Compound	Symmetry	Method	Result
WPd$_6$Au	No. 123	r2SCAN	field gradient Vzz (W) 0.22 ×10²¹ V/m²; field gradient Vzz (Au) 6.22 ×10²¹ V/m²; field gradient's asymmetry (Au) 0.00; quadrupole coupling size (Au) 82.3 MHz; highest NQR line (Au) 41.1 MHz
Sr$_2$AuO$_3$	No. 71	r2SCAN	field gradient Vzz (Au) 39.4 ×10²¹ V/m²; field gradient's asymmetry (Au) 0.25
Y$_3$PtAg$_2$In$_3$	No. 189	r2SCAN	field gradient Vzz (Pt) 11.5 ×10²¹ V/m²; field gradient's asymmetry (Pt) 0.00
Ni2Cu2AuZn2	C2/m	r2SCAN	field gradient Vzz (Au) -9.59 ×10²¹ V/m²; field gradient's asymmetry (Au) 0.02; quadrupole coupling size (Au) 127 MHz; highest NQR line (Au) 63.4 MHz
Sc$_2$AuZn$_3$	No. 25	r2SCAN	field gradient Vzz (Au) 39.3 ×10²¹ V/m²; field gradient's asymmetry (Au) 0.01; quadrupole coupling size (Au) 520 MHz; highest NQR line (Au) 260 MHz
FeCoIr$_2$Be$_2$Si$_2$	No. 115	r2SCAN	field gradient Vzz (Si) -0.34 ×10²¹ V/m²
Mg8Cu2Au	C2/m	r2SCAN	field gradient Vzz (Au) -7.70 ×10²¹ V/m²; field gradient's asymmetry (Au) 0.85
RaMg2OsH8	P42/mmc	r2SCAN	field gradient Vzz (Os) -16.6 ×10²¹ V/m²; field gradient's asymmetry (Os) 0.00; quadrupole coupling size (Os) 345 MHz; highest NQR line (Os) 173 MHz